Computed values

Crystal, Space group, Case, Method, Remark, Result
Ti, P63/mmc, "O trapped at a vacancy, O next to 5 Ti", PBEsol on rescaled r2SCAN geometries, not checked against measurements; a site further from the vacancy may bind it more, "interstitial O–vacancy binding energy without zero-point correction (positive = attractive) -0.06 eV; zero-point-corrected vacancy binding energy E_bind of interstitial O (ZPE from r2SCAN, positive when binding is favorable) -0.06 eV"
TaC, Fm-3m, "bound O–vacancy pair, with the vacancy on the C site,, O next to 6 Ta", RPBE on rescaled r2SCAN geometries, not checked against measurements, "interstitial O–vacancy binding energy without zero-point correction (positive = attractive) 4.69 eV; zero-point-corrected vacancy binding energy E_bind of interstitial O (ZPE from r2SCAN, positive when binding is favorable) 4.76 eV"
W, Im-3m, "vacancy-trapped oxygen, O next to 5 W", r2SCAN meta-GGA, not checked against measurements, interstitial O–vacancy binding energy without zero-point correction (positive = attractive) 3.31 eV; vacancy trapping energy of interstitial oxygen with zero-point correction (positive when trapping is favorable) 3.36 eV
AlRh, Pm-3m, "bound O–vacancy pair, with the vacancy on the Rh site,, O next to 4 Al and 1 Rh", PBEsol on rescaled r2SCAN geometries, not checked against measurements, "interstitial O–vacancy binding energy without zero-point correction (positive = attractive) 2.47 eV; zero-point-corrected vacancy binding energy E_bind of interstitial O (ZPE from r2SCAN, positive when binding is favorable) 2.49 eV"
Mo3Al, Pm-3n, "O trapped at a vacancy of Mo, O next to 1 Al and 3 Mo", PBEsol on rescaled r2SCAN geometries, not checked against measurements, "interstitial O–vacancy binding energy without zero-point correction (positive = attractive) 2.19 eV; zero-point-corrected vacancy binding energy E_bind of interstitial O (ZPE from r2SCAN, positive when binding is favorable) 2.23 eV"
Ti5Si3, P63/mcm, "O trapped at a vacancy of Si, O next to 3 Ti", RPBE on rescaled r2SCAN geometries, not checked against measurements; a site further from the vacancy may bind it more, "interstitial O–vacancy binding energy without zero-point correction (positive = attractive) -0.60 eV; zero-point-corrected vacancy binding energy E_bind of interstitial O (ZPE from r2SCAN, positive when binding is favorable) -0.59 eV"
AlTiN2, I41/amd, "bound O–vacancy pair, with the vacancy on the Ti site,, O next to 1 N and 1 Al, one Al atom moved from its own site to a site of Ti, host N displaced off the lattice sites", RPBE on rescaled r2SCAN geometries, "not checked against measurements; a site further from the vacancy may bind it more; the lone vacancy reconstructs, with one Al atom moved from its own site to a site of Ti", "interstitial O–vacancy binding energy without zero-point correction (positive = attractive) -0.13 eV; zero-point-corrected vacancy binding energy E_bind of interstitial O (ZPE from r2SCAN, positive when binding is favorable) -0.15 eV"
Al2Au, Fm-3m, "bound O–vacancy pair, with the vacancy on the Al site,, O next to 3 Al, one Au atom moved from its own site to a site of Al", r2SCAN meta-GGA, not checked against measurements, interstitial O–vacancy binding energy without zero-point correction (positive = attractive) 0.94 eV; vacancy trapping energy of interstitial oxygen with zero-point correction (positive when trapping is favorable) 0.94 eV
Ru2Al3, I4/mmm, "O trapped at a vacancy of Al, the lowest of the inequivalent Al sites, O next to 4 Al and 1 Ru, one Ru atom moved from its own site to a site of Al", r2SCAN+rVV10 on rescaled r2SCAN geometries, not checked against measurements, "interstitial O–vacancy binding energy without zero-point correction (positive = attractive) 1.23 eV; zero-point-corrected vacancy binding energy E_bind of interstitial O (ZPE from r2SCAN, positive when binding is favorable) 1.25 eV"
TaN, P-6m2, "bound O–vacancy pair, with the vacancy on the N site,, O next to 6 Ta and 8 N", r2SCAN meta-GGA, not checked against measurements, interstitial O–vacancy binding energy without zero-point correction (positive = attractive) 5.93 eV; vacancy trapping energy of interstitial oxygen with zero-point correction (positive when trapping is favorable) 5.99 eV
RuAl, Pm-3m, "O trapped at a vacancy of Ru, O next to 2 Al and 3 Ru", r2SCAN meta-GGA, not checked against measurements, interstitial O–vacancy binding energy without zero-point correction (positive = attractive) 0.98 eV; vacancy trapping energy of interstitial oxygen with zero-point correction (positive when trapping is favorable) 0.97 eV
Pd2Si, P-62m, "bound O–vacancy pair, with the vacancy on the Pd site,, the lowest of the inequivalent Pd sites, O next to 2 Si", PBEsol on rescaled r2SCAN geometries, "not checked against measurements; the whole cell distorts, so it may depend much on the cell's size", "interstitial O–vacancy binding energy without zero-point correction (positive = attractive) 1.13 eV; zero-point-corrected vacancy binding energy E_bind of interstitial O (ZPE from r2SCAN, positive when binding is favorable) 1.12 eV"